La_Zr in ordered Hf0.5Zr0.5O2 (Pc, No. 7) (polar orthorhombic phase, Hf and Zr in alternate (001) planes, charge +1, spin 1, about C1 symmetry, nucleus: O with 1 O at 2.08 Å, 2 Hf at 2.20 to 2.31 Å and 2 Zr at 2.22 to 2.27 Å, 6.4 Å from the atom with the most spin) was studied in HSE06 (remark: a lower, rearranged state exists; the defect's images may have set the spin's place), where its principal ¹⁷O hyperfine value (smallest in size) equals -3.44 MHz, its principal ¹⁷O hyperfine value (middle in size) equals -3.69 MHz, its principal ¹⁷O hyperfine value (largest in size) equals -99.8 MHz and its core-polarization part of the isotropic ¹⁷O hyperfine coupling equals 27.5 MHz. Within RPBE//rev-vdW-DF2, the reaction cod* + O* → cyclo[CH2CH2CHCHCH2CHCHCH]* + OH* on Rh(211) (cod: 1,5-cyclooctadiene) (remark: not checked against measurements) is found to have a reaction energy (each species adsorbed separately) of -0.28 eV. Within HSE06, a Si dangling bond (backed by three Si, a centre of the Pb family) near the interface of Si(111)/SiO2 interface (distance from interface 2 into the Si: 0.8 Å) (remark: one site in one model; this method failed its lab check) is found to have a transition level above valence band of amorphous SiO2 (0/-1) of 4.61 eV and a transition level below conduction band of amorphous SiO2 (0/-1) of 2.87 eV. Within r2SCAN+rVV10, single V atom on freestanding InSe monolayer with one Se vacancy in the top Se layer (at the transition state for crossing the sheet) is found to have a deformation energy of the sheet of 2.15 eV. the reaction HCOO* → HCO* + O* on W(110) was studied in RPBE//rev-vdW-DF2 (remark: not checked against measurements), where its reaction energy (each species adsorbed separately) equals -1.67 eV. Within harmonic transition-state theory on r2SCAN+rVV10//rev-vdW-DF2, SiF2I(a) → SiFI(a) + F(a) on NiSi(111)-Ni/Si (remark: the same calculation in rev-vdW-DF2 missed its lab check on barriers) is found to have a log10 of the forward rate constant in s⁻¹ (200 °C) of 3.5, a log10 of the forward rate constant in s⁻¹ (300 °C) of 5.0 and a log10 of the forward rate constant in s⁻¹ (400 °C) of 6.2. gaseous Te(NMe2) (name: (dimethylamido)tellurium) was studied in ωB97X-D3(BJ), where its Te-N distance equals 1.963 Å. A surface Pt atom (bonded to 9 Pt, and to Ru of the adsorbate; level with the adsorbate-free surface's top heavy atom) beside the adsorbed product of the step Ru(dmbd)(CO)3 → C9H9O3Ru* + H* (Ru(dmbd)(CO)3 dissociates at a C-H bond of one of the diene's methyls; dmbd = 2,3-dimethylbutadiene) on bare (111)-oriented platinum surface (0.94 nm⁻² coverage) was studied in r2SCAN on r2SCAN+rVV10 geometries (remark: the program warned about the relaxation's electronic state; the product may have lower forms), where its Bader charge of Pt (ground state) equals -0.13 e and its Bader charge of Pt (with the core hole, counting its charge) equals -0.06 e.